{"compound": "Y3Ir2Pd", "space_group": "Cmmm", "system": "neutral Pd antisite on the Y site (Pd_Y) (8-fold site), supercell size: 24 atoms", "method": "DFT (r2SCAN)", "mean outward shift of the defect site's first shell of neighbours [Å]": 0.181, "largest shift of a host atom [Å]": 0.338}
{"compound": "KSb2Se4", "space_group": "P-1", "system": "neutral Se antisite on the Sb site (Se_Sb) (3-fold site), supercell size: 28 atoms", "method": "DFT (PBEsol)", "mean outward shift of the defect site's first shell of neighbours [Å]": 0.041, "largest shift of a host atom [Å]": 0.625}
{"compound": "RuRh2Pt", "space_group": "I-4m2", "system": "neutral Rh antisite on the Ru site (Rh_Ru), supercell size: 32 atoms", "method": "DFT (r2SCAN)", "mean outward shift of the defect site's first shell of neighbours [Å]": 0.013, "largest shift of a host atom [Å]": 0.016}
{"compound": "Mg2ScZn", "space_group": "P4mm", "system": "neutral Mg-on-Zn antisite, 32-atom cell", "method": "DFT (r2SCAN)", "mean outward shift of the defect site's first shell of neighbours [Å]": 0.042, "largest shift of a host atom [Å]": 0.126}